According to vdW-DF3-opt2, barium nickel tungstate in No. 225 has a formation energy of -2.54 eV/atom.